Calculated properties

We ran r²SCAN on the (511) surface plane of AgSe2 [Pa-3] and found that its surface energy is 0.36 J/m2.
We ran r2SCAN+rVV10 on Pb4SnSe5 [R-3m] and found that its volume is 28.5 Å³/atom.